r2SCAN run on BaCu₃S₃ (Pm3̄n) finished: average volume per atom = 19.3 Å^3/atom
G0W0@r2SCAN run on ScPb₃ (Pm3̄m) finished: τe at 2 eV (G₀W₀) = 2.7 fs, single-shot GW inelastic MFP of excited electrons at 2 eV = 1.7 nm, single-shot GW inelastic MFP of excited electrons at 5 eV = 0.9 nm, hot-hole lifetime at 2 eV (G0W0) = 7.3 fs, hole λ_inel (2 eV, G₀W₀) = 7.4 nm
r2SCAN+DMFT at 600 K run on LiNi₇O₈ (Fm3̄m) finished: relative change in resistivity for a tenfold reduction in the assumed scattering rate = 8 %, electronic contribution to the thermal conductivity of the paramagnetic phase at 600 K (DMFT) = 2.5 W/m-K
r2SCAN run on ScVC₂ (R3̄m) finished: volumetric mass density = 4.77 g/cm³, ΔE vs. competing phases = 81 meV/atom, cohesive energy Ec = 6.55 eV/atom, density of states at the Fermi level = 0.18 per eV per atom
rev-vdW-DF2 run on HgI₂Cl (P1) finished: average volume per atom = 36.4 Å^3/atom
anisotropic Eliashberg theory in r2SCAN run on Y₄RhAl₁₂ (Im3̄m) finished: superconducting transition temperature from anisotropic Eliashberg theory in r2SCAN, including any correction for spin-orbit coupling = 0.0 K
a model fitted to full electron-phonon transport (PBEsol, on bands fitted to HSE06's, with spin-orbit coupling) run on cubic BAs (F-43m), carriers: both finished: optimized power factor S²σ for electron doping (directional mean, model calibrated on full matrix elements) = 180 μW/(cm K²), highest direction-averaged hole power factor (PF), modeled by a fit to full matrix elements = 100 μW/(cm K²)
perturbation theory (r2SCAN) run on BaCu₂SnTe₄ (Ama2), temperature: 300, bands: hse06, carriers: holes, doping: 19 finished: optical dielectric constant (AMSET input) = 10.9
r2SCAN run on AgCuZn₂Au₂Si₂Te₈ (P4̄) finished: calculated electronic band gap = 0.56 eV
r2SCAN run on BaSeF (112̄) (C2/m) (remark: perhaps lowered by a distortion) finished: γ_surf = 0.24 J m-2
r2SCAN run on CaAg₄Sb₂ (R3̄m) finished: G = 15 GPa, Young's modulus = 41 GPa
r2SCAN run on Re₄Pt₃ (P3̄m1) finished: average volume per atom = 14.8 Å^3/atom
r2SCAN+rVV10 run on SiPF₇ (102) (Pmn2₁) finished: γ_surf = 0.10 J m-2
HSE06 run on ErMn₂H₆ (F4̄3m) (remark: 4f levels left out) finished: calculated electronic band gap = 2.79 eV
r2SCAN run on SrLa₄Pb₂GeBi (C2/m) finished: average volume per atom = 33.8 Å^3/atom
r2SCAN run on vanadium hemicarbide (011̄1) (P3̄m1) finished: γ_surf = 2.65 J m-2